Computed values

Q: What does G0W0@r²SCAN + r²SCAN relaxation energies give for aluminum at an interstitial site in sinoite (Si2ON2) (remark: a lower state may be missing; an unsure finite-size correction; the host's gap may be too narrow; not converged with the cell's size; not checked against measurements)?
A: The charge-state transition level (3+/2+) referenced to the VBM is 2.69 eV and the charge-state transition level (2+/+) referenced to the VBM is 3.00 eV.

Q: What does r2SCAN meta-GGA give for an extra Cu atom in amorphous SiOₓ with x = 1.75 (mean over cells' lowest sites) (remark: not checked against measurements; the glass is a bond-switching model)?
A: The charge-state transition level (+/0) referenced to the VBM is 2.96 eV and the acceptor ionization energy (0/-) is 3.01 eV.

Q: What does r²SCAN+rVV10 with HSE06 band edges give for substitutional scandium on the tungsten site in 2H-WSe2 (remark: less sure for a partly filled d or f shell; a charge may not be stable; this method missed its lab check)?
A: The charge-state transition level (2-/3-) referenced to the VBM is 1.42 eV and the charge-state transition level (2-/3-) under the CBM is 0.09 eV.

Task: estimate the DD-r²SCAN result for a vacancy on the hafnium sublattice in HfSiO4 (space group I41/amd) (net spin moment: 0 μB for charge 0, 1 μB for charge -1) (remark: one charge is never the lowest (negative U)).
Answer: acceptor ionization energy (0/-) 2.39 eV and charge-state transition level (0/-) under the CBM 6.20 eV

Task: estimate the HSE06 hybrid DFT result for zirconium at an interstitial site in Si (energetically preferred configuration in each charge state) (remark: the spin is unsure).
Answer: charge-state transition level (2+/+) referenced to the VBM 0.27 eV, pressure coefficient of the (+2/+1) transition level relative to the valence band maximum -13 meV/GPa and pressure derivative of the (+2/+1) level depth below the conduction-band minimum -4 meV/GPa
Experimentally, Si (Fd-3m) has a defect level above the valence band of 0.32 eV (for Zr, double donor, interstitial, activation energy).

Task: estimate the r²SCAN with HSE06 band edges result for interstitial Si in HfO2 (space group Pca21) (remark: a lower state may be missing; the host's gap may be too narrow).
Answer: charge-state transition level (2+/0) referenced to the VBM 4.48 eV, charge-state transition level (2+/0) under the CBM 1.61 eV, charge-state transition level (0/2-) referenced to the VBM 4.83 eV, charge-state transition level (0/2-) under the CBM 1.26 eV, charge-state transition level (2-/4-) referenced to the VBM 5.04 eV and charge-state transition level (2-/4-) under the CBM 1.04 eV

Task: estimate the G0W0@r²SCAN + r²SCAN relaxation energies result for silicon at an interstitial site in α-Al2O3 (remark: a lower state may be missing; a charge may not be stable; an unsure finite-size correction; the host's gap may be too narrow; not converged with the cell's size; not checked against measurements).
Answer: charge-state transition level (2-/4-) referenced to the VBM 8.77 eV

Task: estimate the DD-RSH-CAM result for substitutional potassium on the tungsten site in 2H-WS2 (remark: not converged with the cell's size; a charge may not be stable; a lower state may be missing).
Answer: charge-state transition level (2-/3-) referenced to the VBM 1.60 eV and charge-state transition level (2-/3-) under the CBM 0.01 eV

Task: estimate the HISS result for iron at an interstitial site in α-quartz SiO2 (M_tot = 3 μ_B at q = +1, M_tot = 4 μ_B at q = 0, metastable state at q = +1) (remark: this method missed its lab check).
Answer: charge-state transition level (+/0) referenced to the VBM 7.16 eV and donor ionization energy (+/0) 1.82 eV

Task: estimate the DD-r²SCAN result for hydrogen at an interstitial site in CaF2 (space group Fm-3m) (energetically preferred configuration in each charge state) (remark: not checked against measurements).
Answer: charge-state transition level (+/-) referenced to the VBM 8.30 eV, pressure coefficient of the (+1/-1) transition level relative to the valence band maximum 5 meV/GPa and pressure derivative of the (+1/-1) level depth below the conduction-band minimum 65 meV/GPa

Q: What does DD-RSH-CAM give for substitutional titanium on the zinc site in ZnO (remark: less sure for a partly filled d or f shell; the host's gap may be too wide; this method missed its lab check)?
A: The charge-state transition level (2+/+) referenced to the VBM is 3.56 eV and the charge-state transition level (2+/+) under the CBM is 0.38 eV.

Task: estimate the r²SCAN with HSE06 band edges result for substitutional platinum on the aluminum site in ordered Ga0.125Al0.875N (space group Cm) (chemically ordered alloy, 2a site, 4 N neighbors, mean bond length 1.90 Å) (remark: spin-orbit coupling matters here, and is left out; less sure for a partly filled d or f shell; an unsure finite-size correction; the host's gap may be too narrow).
Answer: charge-state transition level (2-/3-) referenced to the VBM 4.30 eV and charge-state transition level (2-/3-) under the CBM 0.93 eV